First-principles data

Q: What does PBEsol give for Gd2Ir3Rh3C2 (R-3m) (1 + 1 superlattice)?
A: The density of states within about 0.4 eV of the Fermi level is 0.441 states/eV per atom, the spin polarisation near the Fermi level is -2.71 % and the largest spin moment on one atom is 6.788 μB.